First-principles data

triclinic C12H8F3N3O [P-1] by r2SCAN+rVV10 shifted to the HSE06 gap → RI at 589 nm (vibration direction 27° from a) 1.51, n at 589 nm along the indicatrix axis 44° from the crystallographic c axis 1.93, n at 589 nm along the indicatrix axis 48° from the crystallographic c axis 2.09